Calculated properties

orthorhombic Li3CdSi [Cmcm, orthorhombic] by r²SCAN → interband contribution to ε2 at 3 eV 19, interband contribution to ε2 at 5 eV 5.9
orthorhombic Gd3Cu4Ge4 [Immm, orthorhombic] by r²SCAN → cell volume per atom 17.8 Å³/atom
monoclinic C5H3BrOS [P21/c, monoclinic] by HSE → calculated energy band gap 3.45 eV
hexagonal UNiGa [P-62m, hexagonal] by r²SCAN → EFG tensor eigenvalue Vzz for Ga -2.90 ×10²¹ V/m², (Vxx − Vyy)/Vzz at the Ga site 1, magnitude of CQ(Ga) 12.0 MHz, highest nuclear quadrupole resonance frequency of gallium 6.93 MHz
monoclinic FeNi2Pt8 [C2/m, monoclinic] by r²SCAN → cell volume per atom 14.3 Å³/atom
orthorhombic TlCu2Br2Cl [Cmcm, orthorhombic] by r2SCAN+rVV10 → conduction-band density-of-states effective mass 0.62 mₑ, electron effective density of states (Nc) at 300 K 1.2e+19 per cm³, energy offset of the second conduction band from the first 0.51 eV, hole mass 4.5 mₑ, mh* (DOS) 7.0 mₑ, effective valence band density of states (300 K) 4.6e+20 per cm³
Sr6YFe(BO3)6 [R-3] by r2SCAN+U → magnetization M 0.16 μ_B/atom
tetragonal Zr2CrPd [P4/mmm, tetragonal] by r²SCAN → C_abs/V of a small sphere in water (400–700 nm) 15 μm²/μm³, C_abs/V of a small sphere in water (700–1350 nm) 4.8 μm²/μm³
monoclinic KCuFe(PO4)2 [P21/c, monoclinic] by r2SCAN+U → AFM–PM transition temperature TN 33 K, mean-field estimate of the ordering temperature 70 K, Curie–Weiss temperature -89 K, energy span of the magnon dispersion 28 meV, maximum spin-wave velocity 4.0 km s⁻¹, slowest spin-wave velocity vsw 1.3 km s⁻¹
monoclinic Li4P2O8·4H2O [P21/c, monoclinic] by r2SCAN shifted to the HSE06 gap → index of refraction along b at a wavelength of 589 nm 1.49, n(589 nm) at 8° from c 1.49, index of refraction at 589 nm approximately perpendicular to the bc-plane 1.54
MnFe7 [Im-3m] by r²SCAN → reflectance at 450 nm 46 %, reflectance at 550 nm 47 %, reflectance at 633 nm 49 %, reflectance at 650 nm 50 %
Nb3SIBr3Cl3 [P3m1] by r2SCAN+rVV10 → magnitude of CQ(S) 3.68 MHz, highest nuclear quadrupole resonance frequency of sulfur 1.84 MHz, EFG tensor eigenvalue Vzz for I -4.93 ×10²¹ V/m², (Vxx − Vyy)/Vzz at the I site 0.00, magnitude of CQ(I) 82.0 MHz, highest nuclear quadrupole resonance frequency of iodine 24.6 MHz